First-principles data

With MACE-MPA-0 (machine-learned potential), we obtain for the Mo-W-Pt-Pd compound MoWPt₄Pd₄ [No. 10] (superlattice period 1 + 1) a compression modulus of 252 GPa. Calculations on the Zr-Cu-In compound Zr₃Cu₂In [No. 123] with PET-MAD-S 1.6 (machine-learned potential) yield a G_Hill of 25.28 GPa, a polycrystalline Young's modulus (Hill) of 69.89 GPa, a C11 of 112.8 GPa, a C12 of 90.48 GPa, a C13 of 91.50 GPa and a C33 of 117.4 GPa. Calculations on Y2SnGe [C2/m] (4 + 4 superlattice) with DFT-r2SCAN yield a calculated density of 6.101 g/cc, an average nearest-neighbor distance of 2.904 angstrom, an a-axis lattice constant of 11.10 angstrom, a b-axis lattice constant of 4.385 angstrom, a length of lattice vector c of 16.51 angstrom and a conventional-cell β of 90.16 degrees. Calculations on the Hf-Ni-Cu-Al compound Hf₂NiCu₃Al₂ [No. 156] with PET-OMat-S (machine-learned potential) yield a ΔH_f of -0.41 eV atom⁻¹. Calculations on zircon-type titanium orthosilicate with DFT-r2SCAN (remark: doubtful) yield a CBM effective mass of 4.84 mₑ. With DFT-r2SCAN, we obtain for ruthenium tungsten oxide (RuWO₄) [No. 113] (superlattice period 2 + 2) a mean atomic volume of 10.9 A^3/atom. With SCAN+rVV10, we obtain for YCu3AsP [P3m1] (1 + 1 superlattice) a mean atomic volume of 15.1 A^3/atom. Calculations on CaMnAsH [P4/nmm] with SevenNet-l3i5 (machine-learned potential) yield a ΔH_f of -0.46 eV atom⁻¹. Calculations on strontium silver zinc germanide (Sr₂Ag₄ZnGe₃) [No. 115] with DFT-HSE06 yield a ΔH_f of -0.25 eV atom⁻¹. Calculations on hafnium silver mercury nitride (Hf₄AgHgN₂) [No. 164] (superlattice period 2 + 2) with DFT (LDA) yield a ΔH_f of -1.41 eV atom⁻¹. Calculations on the Nb-Co-In-Ga compound Nb₄Co₄InGa [No. 83] (superlattice period 1 + 1) with MACE-MPA-0 (machine-learned potential) yield a mean atomic volume of 15.0 A^3/atom. With DFT (LDA), we obtain for Sr2CeZrN4 [P2/m] (1 + 1 superlattice) (remark: doubtful: it includes the strain energy of another functional's geometry) a ΔH_f of -1.57 eV atom⁻¹.